Simulation summary

Within SG4, a neutral aluminum-site vacancy (VAl) in Ta3AlB8 (P6/mmm) (48-atom cell) is found to have a density of states within about 0.4 eV of the Fermi level of 0.232 states/eV per atom.
Within r2SCAN meta-GGA, Ba2Pd4SbBi3 (C222) is found to have a density of states within about 0.4 eV of the Fermi level of 0.492 states/eV per atom.
Ti2RhPtCuAgAl2 (I-4) was studied in r²SCAN-L, where its density of states within about 0.4 eV of the Fermi level equals 0.573 states/eV per atom.
A neutral Ga vacancy (site 1 of 3) in Y2CoNi3Ga4 (P-4m2) (30-atom cell) was studied in DFT (PBEsol), where its density of states within about 0.4 eV of the Fermi level equals 0.669 states/eV per atom.
Within DFT-LDA, Zn substituting for Ga in Ti5Ga2C3 (R-3m) (1 in 8) is found to have a density of states within about 0.4 eV of the Fermi level of 0.397 states/eV per atom.
Within DFT (PBEsol), Co3Zn (P-6m2) is found to have a density of states within about 0.4 eV of the Fermi level of 0.964 states/eV per atom, a spin polarisation near the Fermi level of -36.00 %, a shear modulus (Hill average) of 72.61 GPa, a Young's modulus (Hill average) of 193.7 GPa, an elastic constant C11 of 288.5 GPa and an elastic constant C12 of 198.0 GPa.
A neutral iridium-site vacancy (VIr) in Mg4IrPdIn2 (P-6m2) (32-atom cell) was studied in r²SCAN+SOC, where its density of states within about 0.4 eV of the Fermi level equals 0.399 states/eV per atom.
Within SG4, TiNb2Ge6 (C222) is found to have a density of states within about 0.4 eV of the Fermi level of 0.323 states/eV per atom.
Zn substituting for Au in Heusler ZrAu2In (Fm-3m) (1 in 16) was studied in r²SCAN+D3(BJ)-ATM, where its density of states within about 0.4 eV of the Fermi level equals 0.359 states/eV per atom.
A gold-for-platinum substitution (AuPt) (next to 11 Pt and 1 Ti) in TiPt8 (I4/mmm) (12.5% Au) was studied in HSE06 hybrid DFT, where its density of states within about 0.4 eV of the Fermi level equals 0.602 states/eV per atom.
A neutral arsenic-site vacancy (VAs) in CoPd5As (P4/mmm) (28-atom cell) was studied in r2SCAN meta-GGA, where its density of states within about 0.4 eV of the Fermi level equals 0.585 states/eV per atom, its net spin moment of the cell equals 0.000 μB and its largest spin moment on one atom equals 2.447 μB.
Within HSE06 hybrid DFT, neutral palladium on the aluminum site (PdAl) in PdNi3Ga3Al (R3) (32-atom cell) is found to have a density of states within about 0.4 eV of the Fermi level of 0.339 states/eV per atom.
Neutral silver on the aluminum site (AgAl) in Ca5Ag2Al (Fmmm) (32-atom cell) was studied in r²SCAN+SOC, where its density of states within about 0.4 eV of the Fermi level equals 0.629 states/eV per atom.
A niobium-for-tantalum substitution (NbTa) in TaMo6 (R-3) (1 in 5) was studied in r2SCAN meta-GGA, where its density of states within about 0.4 eV of the Fermi level equals 0.517 states/eV per atom.
Within HSE06 hybrid DFT, a neutral hydrogen interstitial (H_i) in Ti6RuCu5 (Cm) (36-atom cell) is found to have a density of states within about 0.4 eV of the Fermi level of 0.501 states/eV per atom.
Within HSE06 hybrid DFT, BaCa (R-3m) is found to have a density of states within about 0.4 eV of the Fermi level of 1.171 states/eV per atom.
A carbon-for-nitrogen substitution (C_N) in V3Ga2N (P4132) (25% C) was studied in r²SCAN+D3(BJ)-ATM, where its density of states within about 0.4 eV of the Fermi level equals 0.555 states/eV per atom.
HfPd3Te7Se (P3m1) was studied in rVV10, where its density of states within about 0.4 eV of the Fermi level equals 0.481 states/eV per atom.
A selenium-for-boron substitution (SeB) in ditungsten boride (I4/mcm) (1 in 8) was studied in HSEsol, where its density of states within about 0.4 eV of the Fermi level equals 0.424 states/eV per atom.
A neutral Co vacancy in Co2N (Pbcn) (24-atom cell) was studied in v2-sregTM, where its density of states within about 0.4 eV of the Fermi level equals 0.904 states/eV per atom.
A neutral niobium-site vacancy (VNb) in Ta2NbRu (Fm-3m) (32-atom cell) was studied in HSE06 hybrid DFT, where its density of states within about 0.4 eV of the Fermi level equals 0.594 states/eV per atom.
A silicon-for-iron substitution (SiFe) in B2 CoFe (Pm-3m) (1 in 16) was studied in DFT (PBEsol), where its density of states within about 0.4 eV of the Fermi level equals 0.880 states/eV per atom, its spin polarisation near the Fermi level equals -61.27 %, its net spin moment of the cell equals 67.21 μB and its largest spin moment on one atom equals 2.733 μB.
Nb substituting for Zr (site 1 of 3) in ZrVN2 (P3m1) (16.7% Nb) was studied in WC, where its density of states within about 0.4 eV of the Fermi level equals 0.643 states/eV per atom.
P substituting for As (next to 6 Cr and 3 Ti) in TiCrAs (P-62m) (1 in 9) was studied in HSE06 hybrid DFT, where its density of states within about 0.4 eV of the Fermi level equals 0.444 states/eV per atom.
Sr3Ta2O7 (I4/mmm) was studied in vdW-DF, where its density of states within about 0.4 eV of the Fermi level equals 0.219 states/eV per atom.
Within r2SCAN meta-GGA, a neutral barium-site vacancy (VBa) in Ba2Ag4SbAs3 (P-4m2) (30-atom cell) (remark: doubtful: the average over energy may be far from the value at the Fermi level itself, and can even change the other way) is found to have a density of states within about 0.4 eV of the Fermi level of 0.387 states/eV per atom.
Within HSE06 hybrid DFT, a bismuth-for-tellurium substitution (BiTe) in AuSbTe2 (Cmmm) (1 in 16) is found to have a density of states within about 0.4 eV of the Fermi level of 0.395 states/eV per atom.
Within DFT (PBEsol), a neutral Ir vacancy in Ti3Ir2Pd (P4/mmm) (24-atom cell) is found to have a density of states within about 0.4 eV of the Fermi level of 1.017 states/eV per atom.
Within DFT (PBEsol), TaWMo5 (I4mm) is found to have a density of states within about 0.4 eV of the Fermi level of 0.496 states/eV per atom.
An aluminum-for-indium substitution (AlIn) in L12 Ni3In (1 in 8) was studied in HISS (remark: doubtful: the cell isn't fully relaxed), where its density of states within about 0.4 eV of the Fermi level equals 0.319 states/eV per atom, its spin polarisation near the Fermi level equals -30.82 %, its net spin moment of the cell equals 13.1 μB and its largest spin moment on one atom equals 0.629 μB.
Within HSE06 hybrid DFT, TiNi5Si (P4/mmm) is found to have a density of states within about 0.4 eV of the Fermi level of 0.243 states/eV per atom.
Within HSE06 hybrid DFT, NbV2Ru6Zn3 (Immm) is found to have a density of states within about 0.4 eV of the Fermi level of 0.644 states/eV per atom and an energy of mixing from NbRu2Zn and VRu2Zn in the Fm-3m structure of 4.747 meV/atom.